DFT results

compound	symmetry	theory	remark	formation energy [eV per atom]
Cd2Hg2ZnS5	#8	DFT (PBEsol)	-	-0.47
MoSnS4	#59	r2SCAN-L	doubtful: it includes the strain energy of another functional's geometry	-0.42
Rh5Co7	#156	PET-OMat-S (machine-learned potential)	-	0.05
BaPtZnIn	#160	MACE-MPA-0 (machine-learned potential)	-	-0.56